First-principles data

crystal	case	functional	remark	log10 of the reactive uptake coefficient at 300 °C, excluding site blocking by the layer
the reaction Ir(EtCp)(CO)2* → Ir(CO)2* + (EtCp)* on Ir(111) precovered with 7.4 O per nm²	1.61 nm² cell	harmonic transition-state theory on RPBE//rev-vdW-DF2	may be too fast, as any rise to the separated fragments isn't counted	-16.5
surface reaction MoCl4_ads → MoCl3_ads + Cl_ads on Mo(321) with 12.6 × 10¹⁴ cm⁻² of preadsorbed NH	supercell area of 1.11 nm²	harmonic transition-state theory on rev-vdW-DF2	this method missed its lab check on clean surfaces' barriers; any barrier to entering the layer is left out; may be too fast, as any rise to the separated fragments isn't counted	0.0
surface reaction (CH3)2NNH2_ads → CH3N(CH2)NH2_ads + H_ads on Ru(0001) with 4.9 × 10¹⁴ cm⁻² of preadsorbed C2H5	supercell area of 1.02 nm²	harmonic transition-state theory on optB88-vdW//rev-vdW-DF2	the same calculation in rev-vdW-DF2 missed its lab check on clean surfaces' barriers; the layer has a lower arrangement that the search missed; the search may have missed a lower arrangement of the layer; any barrier to entering the layer is left out; may be too fast, as any rise to the separated fragments isn't counted	-3.5